Simulation summary

Mg4Pd3Cu (R-3m) by DFT-r2SCAN → density 6.378 g/cm^3, ⟨d<sub>NN</sub>⟩ 2.717 Å, cell parameter a 4.452 Å, lattice parameter c 21.85 Å, mean distance d<sub>avg</sub> of the 14 nearest atoms from the Cu site 2.903 Å
monoclinic Ca<sub>4</sub>Ni<sub>4</sub>Pb (C2/m) by DFT-r2SCAN → density 5.149 g/cm^3, ⟨d<sub>NN</sub>⟩ 2.621 Å, cell parameter a 10.52 Å, b-axis length 4.263 Å, lattice parameter c 9.160 Å, ∠(a, c) of the conventional cell 108.9 degrees
monoclinic Nb<sub>3</sub>Mo<sub>2</sub>WC<sub>2</sub>N<sub>4</sub> (Cm) by DFT-r2SCAN → density 9.594 g/cm^3, ⟨d<sub>NN</sub>⟩ 2.187 Å, cell parameter a 12.60 Å, b-axis length 2.909 Å, lattice parameter c 7.662 Å, ∠(a, c) of the conventional cell 115.2 degrees
cubic CoNiAl<sub>4</sub>O<sub>8</sub> (F-43m) by DFT-r2SCAN (remark: not the ground state) → density 4.449 g/cm^3, ⟨d<sub>NN</sub>⟩ 1.916 Å, cell parameter a 8.082 Å, mean distance d<sub>avg</sub> of the 4 nearest atoms from the Ni site 1.947 Å